compound; system; functional; remark; result
F-Si(100) surface (2×1, 1 F on each dimer atom); "etch step (*Si)2SiF2 + HCl(g) → (*Si)SiClF2 + *SiH (HCl breaking the Si-Si back bond; once the site has reacted with 1 F2), 1.18 nm² cell"; HSE06-D3(BJ)//r²SCAN+rVV10 with a CCSD(T) cluster correction; not checked against measurements; "binding energy of the reactant to the surface (negative if bound) -0.18 eV; E(product) − E(separated reactants) -0.75 eV"
NH₂/NH-terminated β-Si₃N₄(0001) (6.0 NH₂/nm², 6.0 NH/nm²); "etch step (*N)2(*NH)SiF + H2O(g) → (*N)2SiF(OH)···*NH2 (H2O adding across the Si-N back bond (to *NH); biaxially strained by +2%), 1.56 nm² cell"; RPBE//r²SCAN+rVV10; not checked against measurements; "binding energy of the reactant to the surface (negative if bound) -0.15 eV; E(product) − E(separated reactants) 1.17 eV"
hydroxylated (101) surface of α-cristobalite SiO₂, 4.9 OH nm⁻², all single silanols; "reaction O-Hf(NEtMe)3* + H2O → O-Hf(NEtMe)2(OH)* + HNEtMe (co-reactant's ligand exchange; following O-H* + Hf(NEtMe)4 → O-Hf(NEtMe)3* + HNEtMe; the grafted Hf is bonded to one O and one OH of the surface), 1.63 nm² cell"; HSE06-D3(BJ)//r²SCAN+rVV10; not checked against measurements; "binding energy before reaction (negative if bound) -0.70 eV; energy of reaction between isolated reactants and isolated products -0.59 eV"
unpassivated, adsorbate-free Si(001) surface, 2×1; reaction SiHCl3(g) → SiCl3* + H* (dissociative adsorption) at the two atoms of one dimer (bare Ge and bare Ge), 2.36 nm² cell; r²SCAN+rVV10; not checked against measurements; "binding energy before reaction (negative if bound) -0.46 eV; energy of the product relative to the separated reactants -1.86 eV"